Calculated properties

the reaction Si<sub>3</sub>H<sub>8</sub>* → SiH<sub>3</sub>SiH<sub>2</sub>* + SiH<sub>3</sub>* on Si-terminated C54-TiSi<sub>2</sub>(111) precovered with 5.9 I per nm² (1.36 nm² cell) was studied in r²SCAN+rVV10//rev-vdW-DF2 (remark: the same calculation in rev-vdW-DF2 missed its lab check on clean surfaces' barriers; the layer has a lower arrangement that the search missed; the layer rearranges into a higher form than its reference, and a lower one may exist; it binds differently on the clean surface), where its change in apparent activation energy relative to the clean surface, both measured from the gas phase equals 1.28 eV.

Within LAK on r²SCAN geometries, a Zn atom (bonded to 5 O at 1.99 to 2.43 Å) in amorphous In-Zn oxide (In:Zn = 1:2) (defect-free, quenched sample 7) (remark: such values missed their lab check; a learned potential made the glass) is found to have an electric quadrupole interaction constant C_Q(⁶⁷Zn) of 19.4 MHz.

An O atom (neighbours Ga at 1.93 Å (which has 4 O), Zn at 1.98 Å (4 O), In at 2.27 Å (5 O), In at 2.31 Å (6 O); 2.77 Å from the defect) at an O vacancy (charge +2; the missing O was bonded to 2 In, 1 Ga and 1 Zn; nearest metals In at 1.9 Å, Ga at 2.0 Å, In at 2.6 Å, In at 2.9 Å and Zn at 3.2 Å) in non-crystalline In–Ga–Zn oxide with [In]:[Ga]:[Zn] = 3:1:2 was studied in LAK on r²SCAN geometries (remark: such values missed their lab check; a learned potential made the glass; includes a lasting rearrangement of the glass), where its ¹⁷O QCC (C_Q) equals 2.82 MHz and its quadrupole asymmetry parameter η equals 0.22.

An O atom (bonded to 4 Zn; 1.88 Å from the defect) at an O vacancy (charge +2; the missing O was bonded to 4 Zn; nearest metals Zn at 1.6 Å, Zn at 1.9 Å, Zn at 2.2 Å, Zn at 2.5 Å and Zn at 3.1 Å) in gallium zinc oxide (amorphous, 1 Ga per 5 Zn) was studied in HSE06 on r²SCAN geometries (remark: such values missed their lab check; a learned potential made the glass; includes a lasting rearrangement of the glass), where its ¹⁷O QCC (C_Q) equals 3.34 MHz.

The reaction Se-Se + HCl → Se-Cl + H-Se of one molecule with one Se-Se bond in non-crystalline GeSe<sub>2</sub> (at one 2.44 Å bond picked as typical, with the attacked Se bonded to 1 Ge and 1 Se, and the leaving Se to 1 Ge and 1 Se at an angle of 93° to the bond, with the molecule beside it, before it reacts) was studied in r²SCAN+rVV10 (remark: a learned potential made the glass), where its net atomic charge on the attacked Se (Bader) equals -0.27 e, its Bader charge q(Se) of the leaving atom equals -0.22 e, its partial charge (Bader) on the molecule's Cl equals -0.38 e and its net Bader charge on the transferring H equals 0.32 e.

Within r2SCAN, an O atom (bonded to 2 Ga and 1 Zn; 3.52 Å from the defect) at interstitial H (charge -1; as H on metal; nearest metals Zn at 1.7 Å, Ga at 1.8 Å, In at 2.6 Å, Ga at 3.0 Å and Zn at 3.0 Å) in non-crystalline In–Ga–Zn oxide with [In]:[Ga]:[Zn] = 2:1:3 (remark: such values missed their lab check; a learned potential made the glass; usually not the lowest form at this charge) is found to have a ¹⁷O QCC (C_Q) of 3.95 MHz and a quadrupole asymmetry parameter η of 0.86.

A Si atom (bonded to 3 O at 1.62 to 1.64 Å and 1 C at 1.96 Å; 1.0 Å from the defect's centre; 1.4 Å into the amorphous SiO2 from the interface at the C face (000-1) of 4H-SiC) at an O vacancy (charge 0; 0.6 Å into the amorphous SiO2 from the interface at the C face (000-1) of 4H-SiC) in a stack of nitrided SiO2 on the polar faces of 4H-SiC was studied in PBEsol ΔSCF on HSE06 geometries (remark: atoms' shifts narrowly missed their lab check; one small model of the interface; a lower structure may be missing; the frozen core made Si's shifts 12% too large in test molecules; includes this model's interface dipole), where its Si 2p XPS peak shift toward higher binding energy relative to the mean line inside defect-free 4H-SiC equals 2.07 eV, its initial-state contribution to the Si 2p core-level shift relative to the mean line position inside defect-free 4H-SiC equals 1.16 eV and its final-state contribution to the Si 2p core-level shift relative to the mean line inside defect-free 4H-SiC equals 0.91 eV.

the hydroxylated MgO(111) surface (13.1 bridging OH per nm²) after substitution of 6.6 OH per nm² with Br (0.92 nm² cell) was studied in r²SCAN+rVV10 (remark: a rebuilt layer, which a real surface needn't reach), where its vacuum-referenced VBM of the slab's upper half equals -7.47 eV.

Within r²SCAN+rVV10 on rescaled rev-vdW-DF2 geometries, a layer of atomic O on the Si-terminated MnP-type RhSi(011) surface (axes b < a < c, 10.1 O atoms/nm²) (remark: the same calculation in rev-vdW-DF2 missed its lab check on pure metals; the layer reconstructs the surface, and other reconstructions may be lower; metastable, as a structure with a displaced host atom lies over 1 eV lower) is found to have an E<sub>ads</sub> per O atom vs. gas-phase H<sub>2</sub>O − H<sub>2</sub>, negative when exothermic of -0.32 eV.

Within r2SCAN, Sc substituting for Mg (Sc<sub>Mg</sub>) in normal spinel magnesium aluminum oxide is found to have a Sc–O nearest-neighbour bond length for charge +1 of 1.97 Å and an off-center distance of the Sc dopant, charge state +1 of 0.00 Å.

Within PBEsol, N diffusion along the Σ17 (530)[001] symmetric tilt grain boundary in bcc Mo (remark: the same calculation in r2SCAN missed its lab check) is found to have a Q = E<sub>f</sub> + E<sub>m</sub> along [001] (E<sub>f</sub> = 0 if no defect must form) of 1.31 eV, a Q = E<sub>f</sub> + E<sub>m</sub> along [3-50] (E<sub>f</sub> = 0 if no defect must form) of 1.31 eV, an activation energy difference relative to bulk diffusion, along the easiest direction of 0.52 eV and an effective boundary activation energy with segregation, Q<sub>gb</sub> + E<sub>seg</sub>, minus the bulk activation energy (lowest-Q direction) of -1.38 eV.

Within HSE06 ΔSCF on r²SCAN+rVV10 geometries, a Si atom (in F2Si; bonded to 2 F, and to Cl and Si of the surface) of reacted SiF2 (turned into ClF2Si (with Cl from the slab, on Si)) on Si(100)-(2×1), with one Cl on each dimer atom (coverage 0.85 per nm²) (remark: its lab check passed, but had no case like this; other products may be lower) is found to have an E<sub>B</sub>(Si 2p3/2) (adsorbate-free surface E<sub>vac</sub> = 0, calibrated to one experimental line) of 108.19 eV and an E<sub>B</sub>(Si 2p3/2) − E<sub>B</sub>(substrate Si 2p3/2) of 3.12 eV.

An ordered monolayer of the phosphonic acid C12H11O3P (R-PO(OH)2 → RPO3H* + ½ H2, R = biphenyl-4-yl) on bare Ag(111) (3.47 molecules per nm², 1 per cell) was studied in rev-vdW-DF2 (remark: this kind of calculation missed its lab check), where its film thickness from the topmost atom of the uncoated substrate to the topmost atom of the monolayer, ignoring hydrogen equals 10.3 Å.

Within LAK on r²SCAN geometries, an O atom (bonded to 3 Ga at 1.86 to 1.90 Å) (the lower in coupling of 2 such) in gallium zinc oxide (amorphous, 2 Ga per 1 Zn) (defect-free, quenched sample 6) (remark: such values missed their lab check; a learned potential made the glass) is found to have a ¹⁷O QCC (C_Q) of 4.98 MHz.

Within r²SCAN+rVV10, a parallel bilayer of H-WTe2 on ZrS2 sliding from AbC AbA to AbC BcB stacking (sites lettered from the bottom, anions in capitals, strained to a common lattice) (remark: not checked against measurements) is found to have a lattice parameter of 3.604 Å, a biaxial strain Δa/a<sub>0</sub> of the ZrS<sub>2</sub> sheet of -1.99 % and a biaxial strain of the H-WTe2 layer of 1.78 %.

Within transition-state theory on ωB97M-V//r²SCAN+rVV10, the reaction H(g) + F* → HF(g) (abstraction by a radical) at a surface C atom on otherwise H-covered diamond(111) (a neighbouring C bears H, 0.88 nm² cell) (remark: r2SCAN+rVV10 missed its lab check on barriers) is found to have a log10 of the gas-surface reaction rate in s⁻¹ per free site at a reactant gas pressure of 1 Torr and 700 °C of 0.4, a log10 of the gas-surface reaction rate in s⁻¹ per free site at a reactant gas pressure of 1 Torr and 900 °C of 1.4 and a log10 of the gas-surface reaction rate in s⁻¹ per free site at a reactant gas pressure of 1 Torr and 1100 °C of 2.1.

Within LAK on r²SCAN geometries, a Zn atom (neighbours O at 1.80, 1.92 and 2.01 Å; nearest metal Ga at 3.08 Å; 2.19 Å from the defect) at an O vacancy with one H 3.7 Å away (charge 0; as H on metal; the missing O was bonded to 2 In and 1 Ga; the metals nearest to the vacant site are In at 2.0 Å, Zn at 2.2 Å, Zn at 2.6 Å, Zn at 2.7 Å and Ga at 2.9 Å) in amorphous InGaZnO<sub>4</sub> generated with a cooling rate of 270 K/ps (remark: a learned potential made the glass; it may ionize in a larger cell) is found to have a s-orbital spin population in the atom's PAW sphere of -0.002 electrons, a p-electron spin moment of the atom within its PAW sphere of 0.003 electrons and a d contribution to the atomic spin moment inside the PAW sphere of 0.009 electrons.

an isolated Ag adatom on Ta(110) under 1.5% biaxial compressive strain was studied in r²SCAN+rVV10 (remark: this method missed its lab check on metal adatoms), where its adatom binding energy relative to the free atom (negative = bound) equals -3.488 eV.

Within r²SCAN molecular dynamics, one impact of a neutral 25 eV Ar atom on rearranged form of amorphous Al2O3 with F (incident along the normal, aimed at a point 0.1 Å from the middle of the widest gap between the top atoms, on a line that passes 0.39 Å from Al 1.4 Å below the top and 1.55 Å from O 0.9 Å below the top, slab at 0 K, depths below the host's highest atom, negative above it) (remark: one trajectory, not a mean; a learned potential made the glass) is found to have an instantaneous slab kinetic energy (t = 1.2 fs) of 0.00 eV, an instantaneous slab kinetic energy (t = 7.1 fs) of 0.00 eV, an instantaneous slab kinetic energy (t = 13 fs) of 0.01 eV, an instantaneous slab kinetic energy (t = 19 fs) of 0.15 eV, an instantaneous slab kinetic energy (t = 25.2 fs) of 3.62 eV and an instantaneous slab kinetic energy (t = 28.2 fs) of 9.08 eV.

an In dangling bond (back-bonded to two P and one O) near the HfO<sub>2</sub>/In-terminated InP(001) interface (1.0 Å into the InP from interface 2, the lower cation-terminated (001) face of InP against HfO2, Fermi level at the VBM of InP, against H2 molecules) was studied in HISS (remark: one site in one model; the carrier is trapped on other atoms nearby; not checked against measurements), where its formation energy of the defect in charge state -1 relative to the same site passivated by hydrogen equals 2.15 eV.

The Ti–Sc complex (Ti<sub>Zr</sub>–Sc<sub>Zr</sub>) in baddeleyite (zirconium oxide) (charge 0, spin 1/2, about C1 symmetry, nucleus: Zr with 7 O at 2.06 to 2.26 Å, 2.26 Å from the atom with the most spin) was studied in DD-PBE0 on HSE06 geometries (remark: a lower, rearranged state exists), where its quadrupole interaction constant eQV_zz/h for zirconium-91 equals -32.5 MHz and its spin density integrated over the atom's Voronoi cell equals -0.013 electrons.

Within PBEsol, the band of the O-H stretch of OH bonded to Hf (the highest in wavenumber of 3 such; one mode per cell) at the reacting site before the step Hf-O-H* + GaMe3 → Hf-O-GaMe2* + CH4 (earlier: HfCl4 binds at O-H and loses Cl as HCl, then H2O replaces the grafted group's Cl with OH, releasing HCl (three times)) on alpha-cristobalite SiO<sub>2</sub> (101) surface carrying 4.9 × 10¹⁴ single silanols/cm² (1.6 nm² cell) (remark: not checked against measurements) is found to have an IR intensity per cell with the field normal to the surface of 110 km/mol.

Within r²SCAN+rVV10//rev-vdW-DF2, the reaction Ir(MeCp)(chd)* → Ir(MeCp)* + chd* on Ir(111) precovered with 5.6 NH per nm² (1.61 nm² cell, chd: 1,3-cyclohexadiene) (remark: the same calculation in rev-vdW-DF2 missed its lab check on clean surfaces' barriers; the layer has a lower arrangement that the search missed; the search may have missed a lower arrangement of the layer; a lower path, on which other bonds change too, may exist; DFT didn't follow the whole path) is found to have a forward activation barrier from the adsorbed reactant of 1.97 eV and an E<sub>TS</sub> relative to the gas-phase reactant of 0.76 eV.

the hydrolysis of the Si-Si bond in Si(SiH<sub>3</sub>)F<sub>2</sub>-SiH<sub>3</sub> (a cluster model of silicon) in aqueous solution (no further explicit waters, etchant at 1 mol/L, direct path with no adduct) was studied in LC-ωPBE-D3(BJ)/SMD//B3LYP-D4 (remark: this method missed its lab check), where its overall free-energy barrier ΔG‡ (25 °C, largest climb from the reactants or any earlier minimum) equals 152.8 kJ mol⁻¹ and its log10 k (Eyring, per bond, k in s⁻¹, 25 °C, pure water) equals -14.0.